Calculated properties

We ran PBE0-D3(BJ) on r²SCAN+rVV10 geometries on the reaction Si-O + NH3 → Si-NH2 + H-O of one molecule with one Si-O bond in amorphous Hf₂Si₂O₅N₂ network (reaction at one typical bond 1.65 Å long, with 2 O and 2 N around the attacked silicon and 1 Si and 2 Hf around the outgoing oxygen, whose remaining bonds lie 85° and 133° from the reacting bond) (remark: barely checked against measurements; a learned potential made the glass; other bonds change too; probably about 0.2 eV too low, to judge by coupled cluster on molecules; the search is unsure in glasses with a metal; the highest of 2 saddles; includes the molecule's move from another atom, where it may react more easily; a higher saddle may lie on the way) and found that its reaction barrier measured from the molecule's most stable state beside the bond is 1.83 eV.